Computed values

At the TM level, Zr3VSi4C8 [P1] shows a density of states within about 0.4 eV of the Fermi level of 0.212 states/eV per atom.

At the DFT-HSE06 level, Ir3Si2 [P-3m1] (-1% biaxial strain in the (0001) plane) shows a density of states within about 0.2 eV of the Fermi level of 0.169 states/eV per atom.

At the SevenNet-0 (machine-learned potential) level, HgZnSeTe [No. 156] shows an elastic constant C44 of 10.70 GPa, a Poisson's ratio (Hill average) of 0.372, a longitudinal speed of sound in a polycrystal of 2.946 km/s, a transverse speed of sound in a polycrystal of 1.329 km/s and an elastic Debye temperature of 143.5 K.

At the PBEsol+DMFT level, SrMnIrAs2 [No. 22] (ε_[001] = +0.8%, uniaxial) shows a largest lasting moment of a d shell in the paramagnet of 2.492 μB and a largest instantaneous moment of a d shell of 2.941 μB.